a-InGaZnO4 obtained at a quenching rate of 3 K ps⁻¹, In atom (neighbours O at 2.05, 2.06, 2.10, 2.23 and 2.25 Å; nearest metal In at 3.24 Å; 4.91 Å from the defect) at an O vacancy (charge +1; the missing O was bonded to 2 Ga and 1 Zn; nearest metals Ga at 1.6 Å, Zn at 1.7 Å, Ga at 2.1 Å, Zn at 3.6 Å and Zn at 3.6 Å) by r2SCAN (remark: not checked against measurements; a learned potential made the glass; this method's Ga and In couplings were 30 to 70% too small in two measured radicals; the isotropic part lacks core polarization; this form is never the stable one in HSE06) → ¹¹⁵In isotropic hyperfine coupling constant 55.9 MHz, principal value of A(¹¹⁵In) with the smallest magnitude 54.4 MHz, middle eigenvalue of the In-115 hyperfine matrix (ordered by magnitude) 54.5 MHz, ¹¹⁵In HFCC (largest-magnitude principal component) 58.8 MHz
In-Ga-Zn oxide (amorphous, 1:1:2 metal atomic ratio), In atom (neighbours O at 2.13, 2.14, 2.16, 2.19, 2.25 and 2.39 Å; nearest metal In at 2.98 Å; 5.56 Å from the defect) at an O vacancy holding one H (charge 0; as H on metal; the missing O was bonded to 1 In and 2 Zn; nearest metals Zn at 1.8 Å, Zn at 2.2 Å, Zn at 2.8 Å, In at 3.0 Å and Zn at 3.3 Å) by HSE06 on r2SCAN geometries (remark: not checked against measurements; a learned potential made the glass; it may ionize in a larger cell; this method's Ga and In couplings were 30 to 70% too small in two measured radicals; the isotropic part lacks core polarization; this form is never the stable one in HSE06) → ¹¹⁵In isotropic hyperfine coupling constant 175 MHz, principal value of A(¹¹⁵In) with the smallest magnitude 172 MHz, middle eigenvalue of the In-115 hyperfine matrix (ordered by magnitude) 172 MHz, ¹¹⁵In HFCC (largest-magnitude principal component) 182 MHz
non-crystalline In-Ga oxide of metal composition In:Ga = 1:1, In atom (neighbours O at 2.13, 2.19, 2.22, 2.23, 2.23 and 2.29 Å; nearest metal Ga at 3.09 Å; 4.83 Å from the defect) at an O vacancy (charge +1; the missing O was bonded to 1 In and 2 Ga; nearest metals Ga at 1.7 Å, Ga at 1.7 Å, In at 2.6 Å, In at 3.6 Å and In at 3.9 Å) by HSE06 on r2SCAN geometries (remark: not checked against measurements; a learned potential made the glass; this method's Ga and In couplings were 30 to 70% too small in two measured radicals; the isotropic part lacks core polarization; this form is never the stable one in HSE06) → ¹¹⁵In isotropic hyperfine coupling constant 62.0 MHz, principal value of A(¹¹⁵In) with the smallest magnitude 60.2 MHz, middle eigenvalue of the In-115 hyperfine matrix (ordered by magnitude) 60.5 MHz, ¹¹⁵In HFCC (largest-magnitude principal component) 65.4 MHz